At the the RPA on the rivals' mixture (on r2SCAN's orbitals) level, Sc6FeSb2 in P-62m shows a ΔE_RPA relative to the competing phase mixture of -3 meV per atom.